Calculated properties

- triclinic Zn2Sn2P2BiSb (P1, No. 1): PET-MAD-S 1.6 (machine-learned potential) compression modulus 53 GPa
- tetragonal RuRh2Co (P4/mmm, No. 123), neutral Vac_Rh center, 32-atom supercell, referenced to the pure elements: PBEsol defect formation energy 2.61 eV
- monoclinic MgZn4Se4Te(0 1 0) (Cm, No. 8), slab thickness = 8.2 Å: PET-OMAD-S (machine-learned potential) surface energy γ 0.37 J/m²
- ScNbGe, (001)-oriented film, approximately 7 Å thick, indexed in the unit cell of the ordered structure: PBEsol DOS near EF (about ±0.2 eV) 0.949 states/eV per atom